Relaxed structures from a DFT study of NH2 adsorbed on hydroxylated monoclinic ZrO2(-111), with 2.3 terminal OH, 2.3 bridging OH and 2.3 H2O per nm²

They can include metastable forms and reference structures, such as a clean host or a free molecule. Learned potentials proposed many of the starting structures, and made any amorphous part.

A slab (H26NO84Zr36, net moment 1 μB), relaxed in r2SCAN+rVV10 with the first 54 atoms held:
147
Lattice="11.9703 0 0 -4.9808 11.1149 0 0 0 28" pbc="T T F"
H 5.86 0.413 5.001
H 0.212 4.119 5
H 6.529 7.819 5
H 2.756 1.686 5.136
H 9.077 5.382 5.142
H 3.428 9.094 5.138
O 3.111 2.58 5.241
H 2.304 3.185 5.204
O -2.541 6.278 5.242
H 8.622 6.88 5.203
O 3.781 9.988 5.242
H 2.974 10.592 5.203
O 6.649 0.411 5.551
O 0.999 4.117 5.552
O 7.317 7.815 5.551
H 7.423 2.475 5.791
H 1.771 6.178 5.792
H -3.879 9.885 5.791
O 7.936 3.178 6.227
O 2.284 6.881 6.227
O -3.366 10.587 6.227
O 10.723 0.509 6.805
O 5.073 4.215 6.805
O -0.578 7.92 6.805
O 4.259 0.51 6.94
O -1.391 4.214 6.941
O 4.928 7.92 6.941
Zr 3.949 6.026 7.35
Zr -1.702 9.731 7.35
Zr 9.599 2.321 7.351
Zr 3.822 2.596 7.441
Zr -1.828 6.301 7.441
Zr 4.492 10.006 7.441
O 8.315 0.715 7.514
O 2.665 4.42 7.515
O -2.986 8.125 7.513
Zr 6.312 0.16 7.612
O 1.773 2 7.566
Zr 0.662 3.865 7.612
O 8.094 5.705 7.568
Zr 6.982 7.569 7.612
O 2.442 9.41 7.565
Zr 0.514 0.441 7.912
Zr 6.833 4.146 7.912
Zr 1.183 7.851 7.912
O 5.869 2.146 8.228
O 0.219 5.851 8.228
O 6.539 9.556 8.228
O -0.573 2.288 8.497
O 5.747 5.994 8.497
O 0.096 9.698 8.497
O 8.567 3.174 8.825
O 2.917 6.88 8.825
O -2.733 10.584 8.825
O 3.772 2.892 9.493
O -1.881 6.589 9.492
O 4.438 10.298 9.493
O 6.675 0.198 9.88
O 1.02 3.904 9.884
O 7.342 7.605 9.876
O 6.541 4.037 10.047
O 0.89 7.742 10.046
O 0.22 0.336 10.05
Zr 5.516 2.043 10.399
Zr -0.133 5.745 10.4
Zr 6.188 9.451 10.396
O 4.252 0.458 10.662
Zr -0.26 2.346 10.69
O -1.4 4.161 10.678
Zr 6.062 6.045 10.657
O 4.92 7.865 10.663
Zr 0.412 9.752 10.658
O 9.73 1.731 10.836
Zr 8.594 3.552 10.85
O 4.083 5.439 10.831
Zr 2.938 7.258 10.845
O -1.566 9.145 10.829
Zr -2.714 10.969 10.842
Zr 8.469 0.144 11.074
Zr 2.817 3.854 11.075
Zr -2.83 7.561 11.068
O 1.795 1.861 11.441
O 8.107 5.557 11.447
O 2.456 9.262 11.448
O 7.311 1.999 11.618
O 1.657 5.702 11.614
O -3.993 9.411 11.603
O 4.574 3.01 11.983
O -1.076 6.717 11.98
O 5.239 10.411 11.98
O -0.265 2.651 12.722
O 6.058 6.38 12.689
O 0.413 10.091 12.689
O 8.918 3.605 13.032
O 3.258 7.305 13.005
O -2.392 11.009 12.995
O 8.108 0.028 13.228
O 2.469 3.747 13.231
O -3.191 7.463 13.209
Zr 1.49 1.744 13.581
Zr 7.813 5.457 13.581
Zr 2.167 9.154 13.589
O 5.663 1.463 13.937
Zr 7.664 2.013 13.856
Zr 2.017 5.72 13.87
O 0.919 7.593 13.946
O 6.327 8.857 13.934
Zr -3.634 9.425 13.856
O 0.252 0.161 13.962
Zr 4.511 3.291 14.024
O 6.572 3.882 13.966
O 0.006 5.172 13.969
Zr -1.141 7.022 14.019
Zr 5.185 10.68 14.02
Zr -1.284 3.612 14.243
Zr 5.041 7.267 14.163
Zr -0.609 10.986 14.155
O 9.708 1.616 14.537
O 4.066 5.372 14.562
O -1.59 9.089 14.557
O 3.271 1.681 14.683
O -2.405 5.458 14.664
O 3.931 9.086 14.7
O 0.481 2.701 15.253
O 6.723 6.433 15.273
O 1.068 10.142 15.268
H 0.979 3.406 15.702
H 7.235 7.164 15.672
H 1.577 10.867 15.677
O 7.317 1.687 15.924
O 1.676 5.445 15.931
O -3.994 9.065 15.912
H 11.37 0.44 16.232
O -0.438 7.011 16.244
H 5.999 2.675 16.297
O 5.211 3.291 16.256
H 5.586 4.181 16.328
H 0.361 6.4 16.276
H -0.07 7.9 16.341
H 6.682 10.037 16.279
O 5.928 10.704 16.25
H 8.117 1.555 16.44
N 10.004 3.354 16.436
H 2.474 5.447 16.467
H -3.2 9.05 16.454
H 9.118 3.678 16.825
H 10.443 2.704 17.085

A slab (H26NO84Zr36, net moment 1 μB), relaxed in r2SCAN+rVV10 with the first 54 atoms held:
147
Lattice="11.9703 0 0 -4.9808 11.1149 0 0 0 28" pbc="T T F"
H 5.86 0.413 5.001
H 0.212 4.119 5
H 6.529 7.819 5
H 2.756 1.686 5.136
H 9.077 5.382 5.142
H 3.428 9.094 5.138
O 3.111 2.58 5.241
H 2.304 3.185 5.204
O -2.541 6.278 5.242
H 8.622 6.88 5.203
O 3.781 9.988 5.242
H 2.974 10.592 5.203
O 6.649 0.411 5.551
O 0.999 4.117 5.552
O 7.317 7.815 5.551
H 7.423 2.475 5.791
H 1.771 6.178 5.792
H -3.879 9.885 5.791
O 7.936 3.178 6.227
O 2.284 6.881 6.227
O -3.366 10.587 6.227
O 10.723 0.509 6.805
O 5.073 4.215 6.805
O -0.578 7.92 6.805
O 4.259 0.51 6.94
O -1.391 4.214 6.941
O 4.928 7.92 6.941
Zr 3.949 6.026 7.35
Zr -1.702 9.731 7.35
Zr 9.599 2.321 7.351
Zr 3.822 2.596 7.441
Zr -1.828 6.301 7.441
Zr 4.492 10.006 7.441
O 8.315 0.715 7.514
O 2.665 4.42 7.515
O -2.986 8.125 7.513
Zr 6.312 0.16 7.612
O 1.773 2 7.566
Zr 0.662 3.865 7.612
O 8.094 5.705 7.568
Zr 6.982 7.569 7.612
O 2.442 9.41 7.565
Zr 0.514 0.441 7.912
Zr 6.833 4.146 7.912
Zr 1.183 7.851 7.912
O 5.869 2.146 8.228
O 0.219 5.851 8.228
O 6.539 9.556 8.228
O -0.573 2.288 8.497
O 5.747 5.994 8.497
O 0.096 9.698 8.497
O 8.567 3.174 8.825
O 2.917 6.88 8.825
O -2.733 10.584 8.825
O 3.769 2.894 9.492
O -1.875 6.601 9.493
O 4.439 10.296 9.492
O 6.672 0.197 9.875
O 1.025 3.904 9.88
O 7.342 7.609 9.883
O 0.221 0.332 10.047
O 0.89 7.742 10.047
O 6.539 4.04 10.05
Zr 5.516 2.043 10.397
Zr -0.132 5.748 10.399
Zr 6.187 9.449 10.399
O 4.246 0.456 10.656
Zr -0.256 2.344 10.658
O -1.399 4.161 10.655
Zr 6.063 6.051 10.688
O 4.92 7.866 10.67
Zr 0.41 9.753 10.654
O 9.737 1.733 10.833
Zr 8.588 3.557 10.842
O 4.083 5.439 10.844
Zr 2.944 7.259 10.849
O -1.567 9.143 10.839
Zr -2.714 10.963 10.845
Zr 8.469 0.153 11.068
Zr 2.819 3.852 11.076
Zr -2.832 7.556 11.076
O 1.786 1.854 11.446
O 8.121 5.563 11.436
O 2.452 9.267 11.442
O 7.308 1.999 11.602
O 1.664 5.708 11.616
O -3.995 9.406 11.618
O 4.563 2.997 11.98
O -1.08 6.7 11.987
O 5.242 10.416 11.982
O -0.252 2.694 12.691
O 6.074 6.375 12.715
O 0.408 10.104 12.687
O 8.919 3.597 12.997
O 3.274 7.331 13.032
O -2.396 11.014 13.004
O 8.113 0.054 13.212
O 2.451 3.737 13.232
O -3.18 7.452 13.235
Zr 1.502 1.749 13.586
Zr 7.819 5.445 13.577
Zr 2.148 9.168 13.572
O 0.245 0.185 13.939
O 5.661 1.453 13.948
Zr 7.665 2.018 13.86
O 6.571 3.868 13.928
Zr 2.032 5.727 13.86
O 0.912 7.598 13.927
Zr -3.635 9.424 13.866
Zr 4.514 3.295 14.022
O 0.026 5.171 13.978
Zr -1.136 6.999 14.029
O 6.32 8.874 13.989
Zr 5.19 10.735 14.014
Zr -1.271 3.581 14.162
Zr 5.04 7.288 14.246
Zr -0.613 10.988 14.163
O 4.07 5.338 14.515
O 9.719 1.676 14.565
O -1.59 9.084 14.559
O 3.258 1.683 14.697
O -2.377 5.387 14.686
O 3.897 9.179 14.685
O 6.791 6.37 15.248
O 0.4 2.72 15.277
O 1.06 10.136 15.277
H 0.917 3.421 15.707
H 1.576 10.859 15.681
H 7.279 7.04 15.751
O 7.315 1.705 15.92
O 1.732 5.542 15.939
O -3.971 9.211 15.943
O 5.231 3.312 16.239
O -0.423 7.047 16.248
H 6.019 2.689 16.275
H 5.615 4.198 16.308
H 0.392 6.463 16.295
H -0.085 7.952 16.312
H 6.746 10.127 16.252
O 5.888 10.675 16.257
H 11.154 0.471 16.409
H 2.542 5.424 16.443
H 8.113 1.707 16.457
N 4.522 7.763 16.481
H -3.174 9.232 16.48
H 3.593 7.672 16.892
H 4.979 8.552 16.942

A slab (H26NO84Zr36, net moment 1 μB), relaxed in r2SCAN+rVV10 with the first 54 atoms held:
147
Lattice="11.9703 0 0 -4.9808 11.1149 0 0 0 28" pbc="T T F"
H 5.86 0.413 5.001
H 0.212 4.119 5
H 6.529 7.819 5
H 2.756 1.686 5.136
H 9.077 5.382 5.142
H 3.428 9.094 5.138
O 3.111 2.58 5.241
H 2.304 3.185 5.204
O -2.541 6.278 5.242
H 8.622 6.88 5.203
O 3.781 9.988 5.242
H 2.974 10.592 5.203
O 6.649 0.411 5.551
O 0.999 4.117 5.552
O 7.317 7.815 5.551
H 7.423 2.475 5.791
H 1.771 6.178 5.792
H -3.879 9.885 5.791
O 7.936 3.178 6.227
O 2.284 6.881 6.227
O -3.366 10.587 6.227
O 10.723 0.509 6.805
O 5.073 4.215 6.805
O -0.578 7.92 6.805
O 4.259 0.51 6.94
O -1.391 4.214 6.941
O 4.928 7.92 6.941
Zr 3.949 6.026 7.35
Zr -1.702 9.731 7.35
Zr 9.599 2.321 7.351
Zr 3.822 2.596 7.441
Zr -1.828 6.301 7.441
Zr 4.492 10.006 7.441
O 8.315 0.715 7.514
O 2.665 4.42 7.515
O -2.986 8.125 7.513
Zr 6.312 0.16 7.612
O 1.773 2 7.566
Zr 0.662 3.865 7.612
O 8.094 5.705 7.568
Zr 6.982 7.569 7.612
O 2.442 9.41 7.565
Zr 0.514 0.441 7.912
Zr 6.833 4.146 7.912
Zr 1.183 7.851 7.912
O 5.869 2.146 8.228
O 0.219 5.851 8.228
O 6.539 9.556 8.228
O -0.573 2.288 8.497
O 5.747 5.994 8.497
O 0.096 9.698 8.497
O 8.567 3.174 8.825
O 2.917 6.88 8.825
O -2.733 10.584 8.825
O 3.768 2.888 9.493
O -1.878 6.598 9.493
O 4.439 10.293 9.492
O 6.673 0.195 9.876
O 1.024 3.904 9.88
O 7.34 7.609 9.884
O 0.221 0.332 10.046
O 0.891 7.741 10.047
O 6.539 4.041 10.05
Zr 5.518 2.041 10.396
Zr -0.134 5.748 10.399
Zr 6.187 9.45 10.4
O 4.25 0.456 10.663
Zr -0.257 2.342 10.658
O -1.399 4.163 10.661
Zr 6.061 6.051 10.69
O 4.92 7.866 10.679
Zr 0.412 9.751 10.656
O 9.735 1.735 10.829
Zr 8.587 3.559 10.841
O 4.08 5.437 10.836
Zr 2.944 7.257 10.85
O -1.567 9.144 10.833
Zr -2.712 10.963 10.845
Zr 8.471 0.152 11.068
Zr 2.819 3.85 11.074
Zr -2.833 7.559 11.075
O 1.786 1.853 11.448
O 8.115 5.566 11.441
O 2.457 9.262 11.447
O 7.307 2.001 11.603
O 1.661 5.705 11.618
O -3.993 9.408 11.614
O 4.569 3.002 11.98
O -1.076 6.713 11.984
O 5.245 10.422 11.98
O -0.255 2.683 12.689
O 6.055 6.357 12.722
O 0.408 10.087 12.689
O 8.909 3.6 12.995
O 3.268 7.311 13.033
O -2.392 11.011 13.004
O 8.11 0.054 13.209
O 2.459 3.734 13.229
O -3.181 7.452 13.231
Zr 1.498 1.745 13.589
Zr 7.81 5.449 13.581
Zr 2.163 9.162 13.58
O 0.249 0.184 13.947
O 5.658 1.448 13.934
Zr 7.668 2.015 13.856
O 0.014 5.169 13.942
Zr 2.014 5.719 13.856
Zr -3.634 9.425 13.869
Zr 4.516 3.27 14.02
O 6.573 3.866 13.963
Zr -1.139 6.997 14.025
O 0.92 7.589 13.965
O 6.326 8.877 13.969
Zr 5.179 10.728 14.018
Zr -1.278 3.577 14.155
Zr 5.036 7.317 14.244
Zr -0.609 10.973 14.163
O 4.06 5.323 14.537
O 9.712 1.679 14.557
O -1.585 9.079 14.562
O 3.261 1.677 14.7
O -2.378 5.386 14.683
O 3.915 9.164 14.664
O 0.398 2.732 15.269
O 6.803 6.407 15.253
O 1.072 10.14 15.273
H 0.907 3.454 15.681
H 7.301 7.114 15.699
H 1.585 10.871 15.671
O 7.307 1.653 15.912
O 1.673 5.405 15.926
O -3.976 9.147 15.931
H 5.718 4.146 16.234
O 5.881 10.713 16.245
H 11.229 0.487 16.344
H 6.013 2.628 16.28
O 5.258 3.294 16.251
H 0.349 6.388 16.299
O -0.44 7.002 16.257
H -0.068 7.893 16.328
H 6.681 10.102 16.275
H 2.477 5.275 16.436
N 4.369 7.07 16.443
H 8.102 1.639 16.453
H -3.178 9.151 16.468
H 3.489 7.401 16.84
H 4.815 6.429 17.096
